Calculated properties

monoclinic HfO2 [P21/c], Sn on Hf's site next to interstitial O, charge 0, on the O site with 3 Hf at 2.04 to 2.14 Å, atom: Hf with 8 O at 2.07 to 2.28 Å, 2.2 Å from the defect | PBEsol ΔSCF on r2SCAN geometries (remark: such values missed their lab check, which had only other elements; the frozen core may make Hf's shifts 10 to 20% too large) | Hf 4f binding energy shift with respect to the pristine bulk: 0.18 eV
monoclinic HfO2(001) on amorphous SiO2, Hf atom (bonded to 6 O at 2.04 to 2.30 Å and 1 H at 2.07 Å; bonded to the added H; 1.4 Å into the monoclinic HfO2 from the interface) at an O vacancy with added 2 H (charge +2; 0.9 Å into the monoclinic HfO2 from the interface) in a stack | r2SCAN ΔSCF on HSE06 geometries (remark: atoms' shifts narrowly missed their lab check; one small model of the interface; the frozen core made Hf's shifts 21% too large in test molecules) | Hf 4f chemical shift relative to the same atom in the absence of the defect: 0.71 eV